Computed values

Ba3LaO4 [I4/mmm], (100) surface, 13.4 Å film by HSE06 -> computed bandgap energy 0.0 eV